Simulation summary

DFT-r2SCAN predicts that the gold tin silicide Au3Sn2Si (space group #15) has a closest Au–Si contact distance of 2.45 Å and a closest Au–Sn contact distance of 2.78 Å.

r2SCAN+rVV10 predicts that the potassium bismuth neptunium telluride K3Bi2NpTe6 (space group #12) has a closest Bi–Te contact distance of 3.16 Å, a closest Np–Te contact distance of 3.18 Å and a closest K–Te contact distance of 3.49 Å.